Computed values

Within r2SCAN, an O atom (neighbours Zn at 1.93 Å (which has 4 O), In at 2.09 Å (4 O), In at 2.13 Å (5 O); 2.8 Å from the defect) at an O vacancy (charge +1; the missing O was bonded to 2 In and 1 Ga; nearest metals Ga at 2.0 Å, In at 2.3 Å, In at 2.6 Å, Zn at 2.8 Å and In at 3.1 Å) in non-crystalline InGaZnO4 formed by cooling at 270 kelvin per picosecond (remark: a learned potential made the glass; this form is never the stable one in HSE06) is found to have an integrated s spin density within the atom's PAW sphere of 0.005 electrons and a p-projected spin density integrated over the atomic PAW sphere of 0.038 electrons.
Within r2SCAN, a Zn atom (neighbours O at 1.91, 1.94, 2.00 and 2.04 Å; nearest metal In at 3.05 Å; 4.03 Å from the defect) at interstitial H (charge 0; as H on metal; nearest metals Zn at 1.9 Å, In at 2.1 Å, In at 2.4 Å, Zn at 2.8 Å and In at 3.3 Å) in amorphous In-Ga-Zn oxide (In:Ga:Zn = 3:1:2) (remark: a learned potential made the glass; the structure isn't a minimum in HSE06; this form is never the stable one in HSE06) is found to have an integrated s spin density within the atom's PAW sphere of -0.001 electrons, a p-projected spin density integrated over the atomic PAW sphere of 0.003 electrons and a d spin density integrated over the atom's PAW sphere of 0.012 electrons.
Within LAK on r2SCAN geometries, an O atom (neighbours Ga at 1.92 Å (which has 4 O), Zn at 1.98 Å (3 O), In at 2.13 Å (5 O); 2.26 Å from the defect) at an O vacancy holding one H (charge 0; as H on metal; the missing O was bonded to 2 Ga and 2 Zn; nearest metals Zn at 1.4 Å, Ga at 1.9 Å, Ga at 2.3 Å, Zn at 2.6 Å and Zn at 3.0 Å) in amorphous In-Ga-Zn oxide (In:Ga:Zn = 1:1:4) (remark: a learned potential made the glass; this form is never the stable one in HSE06) is found to have an integrated s spin density within the atom's PAW sphere of 0.002 electrons and a p-projected spin density integrated over the atomic PAW sphere of 0.064 electrons.
A Ga atom (neighbours O at 1.85, 1.88 and 1.93 Å; H at 2.05 Å; nearest metal Ga at 3.09 Å; 1.83 Å from the defect) with the most spin in its sphere at an O vacancy holding one H (charge 0; as H on metal; the missing O was bonded to 3 Ga; nearest metals Ga at 1.8 Å, Ga at 2.2 Å, Ga at 2.2 Å, Ga at 3.0 Å and Ga at 3.2 Å) in glassy Ga2O3 was studied in HSE06 on r2SCAN geometries (remark: a learned potential made the glass; this form is never the stable one in HSE06), where its integrated s spin density within the atom's PAW sphere equals 0.208 electrons, its p-projected spin density integrated over the atomic PAW sphere equals 0.115 electrons and its d spin density integrated over the atom's PAW sphere equals -0.002 electrons.
Within LAK on r2SCAN geometries, an O atom (neighbours Ga at 1.86 Å (which has 4 O), In at 2.12 Å (5 O), In at 2.13 Å (5 O); 2.89 Å from the defect) at an O vacancy (charge +1; the missing O was bonded to 2 In and 2 Zn; nearest metals Zn at 1.8 Å, In at 2.2 Å, In at 2.5 Å, Zn at 2.6 Å and Ga at 3.3 Å) in amorphous In-Ga-Zn oxide (In:Ga:Zn = 1:1:2) (remark: a learned potential made the glass; this form is never the stable one in HSE06) is found to have an integrated s spin density within the atom's PAW sphere of 0.009 electrons and a p-projected spin density integrated over the atomic PAW sphere of 0.064 electrons.
An O atom (neighbours Ga at 1.87 Å (which has 4 O), Ga at 1.87 Å (4 O), Ga at 1.91 Å (3 O); 3.04 Å from the defect) at an O vacancy holding one H (charge 0; as H on metal; the missing O was bonded to 1 Ga and 3 Zn; nearest metals Ga at 2.0 Å, Zn at 2.0 Å, Zn at 2.3 Å, Zn at 2.6 Å and Ga at 3.5 Å) in amorphous Ga-Zn oxide (Ga:Zn = 1:2) was studied in HSE06 on r2SCAN geometries (remark: a learned potential made the glass; this form is never the stable one in HSE06), where its integrated s spin density within the atom's PAW sphere equals 0.010 electrons and its p-projected spin density integrated over the atomic PAW sphere equals 0.043 electrons.
Within r2SCAN, an In atom (neighbours O at 2.12, 2.14, 2.18, 2.19, 2.20 and 2.28 Å; nearest metal In at 3.13 Å; 2.72 Å from the defect) at interstitial H (charge 0; as H on metal; nearest metals Zn at 1.7 Å, In at 2.7 Å, In at 2.7 Å, In at 2.8 Å and In at 3.0 Å) in a-In–Ga–Zn–O with cation ratio In:Ga:Zn = 4:1:1 (remark: a learned potential made the glass; this form is never the stable one in HSE06) is found to have an integrated s spin density within the atom's PAW sphere of -0.003 electrons, a p-projected spin density integrated over the atomic PAW sphere of -0.003 electrons and a d spin density integrated over the atom's PAW sphere of -0.001 electrons.
A Zn atom (neighbours O at 1.92, 1.93, 1.97 and 2.02 Å; nearest metal Ga at 2.93 Å; 4.9 Å from the defect) at an O vacancy holding one H (charge 0; as H on metal; the missing O was bonded to 2 Ga and 1 Zn; nearest metals Ga at 1.9 Å, Ga at 1.9 Å, Zn at 2.0 Å, Ga at 3.6 Å and Ga at 3.6 Å) in a-Ga-Zn-O (cation ratio Ga:Zn = 1:1) was studied in HSE06 on r2SCAN geometries (remark: a learned potential made the glass; it may ionize in a larger cell; this form is never the stable one in HSE06), where its integrated s spin density within the atom's PAW sphere equals 0.003 electrons, its p-projected spin density integrated over the atomic PAW sphere equals 0.003 electrons and its d spin density integrated over the atom's PAW sphere equals 0.001 electrons.
Within LAK on r2SCAN geometries, a Ga atom (neighbours O at 1.90, 1.93, 1.97, 2.00 and 2.13 Å; H at 1.78 Å; nearest metal Ga at 2.75 Å; 1.78 Å from the defect) at interstitial H (charge 0; as H on metal; nearest metals Ga at 1.8 Å, Ga at 2.5 Å, Zn at 2.7 Å, Zn at 3.1 Å and Zn at 3.3 Å) in a-In–Ga–Zn–O with cation ratio In:Ga:Zn = 1:3:6 (remark: a learned potential made the glass; this form is never the stable one in HSE06) is found to have an integrated s spin density within the atom's PAW sphere of -0.014 electrons, a p-projected spin density integrated over the atomic PAW sphere of -0.003 electrons and a d spin density integrated over the atom's PAW sphere of 0.033 electrons.
An In atom (neighbours O at 2.12, 2.16, 2.20, 2.27 and 2.45 Å; nearest metal Ga at 3.15 Å; 2.01 Å from the defect) with the most spin in its sphere at an O vacancy (charge +1; the missing O was bonded to 2 In and 2 Ga; nearest metals In at 2.0 Å, In at 2.4 Å, Ga at 2.4 Å, Ga at 2.7 Å and Zn at 3.1 Å) in a-In–Ga–Zn–O with cation ratio In:Ga:Zn = 2:3:1 was studied in LAK on r2SCAN geometries (remark: a learned potential made the glass; it may ionize in a larger cell; this form is never the stable one in HSE06), where its integrated s spin density within the atom's PAW sphere equals 0.109 electrons, its p-projected spin density integrated over the atomic PAW sphere equals 0.069 electrons and its d spin density integrated over the atom's PAW sphere equals 0.003 electrons.
An O atom (neighbours Ga at 1.84 Å (which has 5 O), Ga at 1.85 Å (3 O), Zn at 2.04 Å (5 O); 3.24 Å from the defect) at an O vacancy (charge +1; the missing O was bonded to 3 Ga; nearest metals Ga at 1.6 Å, Ga at 2.7 Å, Ga at 2.8 Å, Ga at 3.1 Å and Ga at 3.4 Å) in a-Ga-Zn-O (cation ratio Ga:Zn = 5:1) was studied in LAK on r2SCAN geometries (remark: a learned potential made the glass; this form is never the stable one in HSE06), where its integrated s spin density within the atom's PAW sphere equals 0.007 electrons and its p-projected spin density integrated over the atomic PAW sphere equals 0.069 electrons.
An In atom (neighbours O at 2.08, 2.14, 2.17, 2.21, 2.27 and 2.31 Å; nearest metal In at 3.21 Å; 4.69 Å from the defect) at an O vacancy (charge +1; the missing O was bonded to 4 In; nearest metals In at 2.2 Å, In at 2.2 Å, In at 2.3 Å, In at 2.3 Å and In at 3.4 Å) in a-In–Ga–Zn–O with cation ratio In:Ga:Zn = 10:1:1 was studied in HSE06 on r2SCAN geometries (remark: a learned potential made the glass; it may ionize in a larger cell; this form is never the stable one in HSE06), where its integrated s spin density within the atom's PAW sphere equals 0.006 electrons, its p-projected spin density integrated over the atomic PAW sphere equals 0.003 electrons and its d spin density integrated over the atom's PAW sphere equals 0.001 electrons.
An O atom (neighbours Ga at 1.90 Å (which has 3 O), Ga at 1.92 Å (5 O), Zn at 2.04 Å (4 O); 3.08 Å from the defect) at an O vacancy holding one H (charge 0; as H on metal; the missing O was bonded to 2 Ga and 1 Zn; nearest metals Ga at 1.6 Å, Ga at 1.9 Å, Zn at 2.2 Å, Ga at 3.2 Å and Ga at 3.3 Å) in amorphous In-Ga-Zn oxide (In:Ga:Zn = 1:3:2) was studied in r2SCAN (remark: a learned potential made the glass; this form is never the stable one in HSE06), where its integrated s spin density within the atom's PAW sphere equals 0.006 electrons and its p-projected spin density integrated over the atomic PAW sphere equals 0.082 electrons.
An O atom (neighbours In at 2.11 Å (which has 5 O), In at 2.14 Å (5 O), In at 2.14 Å (5 O); 2.38 Å from the defect) at an O vacancy (charge +1; the missing O was bonded to 3 In and 1 Zn; nearest metals Zn at 1.8 Å, In at 2.1 Å, In at 2.2 Å, In at 2.8 Å and Zn at 3.0 Å) in amorphous In-Ga-Zn oxide (In:Ga:Zn = 5:1:3) was studied in HSE06 on r2SCAN geometries (remark: a learned potential made the glass; it may ionize in a larger cell; this form is never the stable one in HSE06), where its integrated s spin density within the atom's PAW sphere equals 0.009 electrons and its p-projected spin density integrated over the atomic PAW sphere equals 0.030 electrons.
Within HSE06 on r2SCAN geometries, an In atom (neighbours O at 2.09, 2.11, 2.16, 2.18 and 2.20 Å; nearest metal In at 3.22 Å; 4.87 Å from the defect) at an O vacancy (charge +1; the missing O was bonded to 3 In; nearest metals In at 1.9 Å, In at 2.2 Å, In at 2.3 Å, Ga at 3.0 Å and Zn at 3.1 Å) in amorphous In-Ga-Zn oxide (In:Ga:Zn = 4:2:3) (remark: a learned potential made the glass; it may ionize in a larger cell; this form is never the stable one in HSE06) is found to have an integrated s spin density within the atom's PAW sphere of 0.005 electrons, a p-projected spin density integrated over the atomic PAW sphere of 0.003 electrons and a d spin density integrated over the atom's PAW sphere of 0.001 electrons.
A Zn atom (neighbours O at 1.99, 2.02 and 2.04 Å; H at 1.71 Å; nearest metal Zn at 2.90 Å; 1.71 Å from the defect) at an O vacancy holding one H (charge 0; as H on metal; the missing O was bonded to 2 Ga and 2 Zn; nearest metals Ga at 1.9 Å, Zn at 2.1 Å, Ga at 2.1 Å, Zn at 3.2 Å and Ga at 3.2 Å) in amorphous Ga-Zn oxide (Ga:Zn = 2:1) was studied in r2SCAN (remark: a learned potential made the glass; this form is never the stable one in HSE06), where its integrated s spin density within the atom's PAW sphere equals 0.010 electrons, its p-projected spin density integrated over the atomic PAW sphere equals 0.012 electrons and its d spin density integrated over the atom's PAW sphere equals 0.005 electrons.